Calculated properties

- alpha-cristobalite SiO₂ (101) surface carrying 4.9 × 10¹⁴ single silanols/cm², band of the O-H stretch of hydrogen-bonded OH bonded to Hf and Si (one mode per cell) at the reacting site before the step O-HfCl3* + O → O-HfOCl2* + Cl (earlier: HfCl4 binds at O-H and loses Cl as HCl), computational cell 1.6 nm² in area: DFT (PBEsol) avg. bond length (stretching bonds) 0.998 angstrom
- (0001) face of beta-Si₃N₄ carrying 6.0 NH₂ sites and 6.0 NH sites per nm², band of the N-H stretch of hydrogen-bonded NH2 bonded to Hf and Si (one mode per cell) at the reacting site after the step N-H* + HfI4 → N-HfI3* + HI, computational cell 1.5 nm² in area: rev-vdW-DF2 (remark: the product may have lower forms) avg. bond length (stretching bonds) 1.046 angstrom
- otherwise hydrogen-terminated Si(110) surface, band of the antisymmetric Ge-H stretch of GeH3 bonded to Ge (2 modes per cell) at the reacting site after the step Ge2H6(g) → Ge2H5* + H* (at two bonded surface atoms (bare Si and bare Si)), computational cell 1.3 nm² in area: rev-vdW-DF2 (remark: the product may have lower forms) avg. bond length (stretching bonds) 1.541 angstrom
- amorphous InGaZnO4 with 6.9 OH per nm², band of the antisymmetric C-H stretch of CH3 bonded to C (4 modes per cell) at the reacting site before the step O-H* + O-SiH2(NEt2)* → (O)2SiH2* + HNEt2 (earlier: SiH2(NEt2)2 binds at O-H and loses NEt2 as HNEt2), 1.2 nm² cell: rev-vdW-DF2 (remark: one small patch, and a learned potential made the glass) avg. bond length (stretching bonds) 1.102 angstrom
- hydroxylated monoclinic HfO2(001), with 7.6 bridging OH per nm², band of the antisymmetric Hf-O stretch of O bonded to two Hf and Mo (mixed with the skeletal bend at Mo bonded to Cl and five O; skeletal bend at Hf bonded to seven O; one mode per cell) at the reacting site after the step O-H* + MoO2Cl2 → O-MoO2Cl* + HCl, 1.1 nm² cell: DFT (PBEsol) (remark: the product may have lower forms) avg. bond length (stretching bonds) 2.047 angstrom